DFT results

Calculations on orthorhombic Au2SiP2 [Cmcm] (under an applied pressure of 3 GPa) with DFT-r2SCAN yield a calculated energy band gap of 0.0 eV.
With DFT-PBEsol, we obtain for tetragonal tantalum niobium oxide (TaNbO5) [I4mm] a lattice parameter a of 5.231 Å, a unit-cell parameter c of 9.584 Å, a density of 4.480 g/cc and a ⟨d_NN⟩ of 1.899 Å.